First-principles data

The (1 1 0) facet of W (wolfram) [Im-3m, no. 229] (13.4 Å thick) was studied in EAM (force field), where its surface energy σ equals 2.31 J m-2. In experiments on W (Im-3m), the mean surface energy is 2.8 J/m² (solid-vapor surface).
Within PET-OMAD-S (machine-learned potential), the (1 1 0) facet of Cs$_{2}$NiF$_{6}$ (caesium hexafluoronickelate(IV)) [Fm-3m, no. 225] (9.4 Å thick) is found to have a surface energy σ of 0.15 J m-2.
Within r2SCAN, the (001) surface of anatase HfO2 [I41/amd] (7.9 Å film) (remark: doubtful: it includes the strain energy of another functional's geometry) is found to have a surface energy σ of 1.50 J m-2.
Within PBE, ilmenite cadmium metastannate (0001) (9.9 Å thick) (remark: doubtful: it includes the strain energy of another functional's geometry) is found to have a surface energy σ of 0.69 J m-2.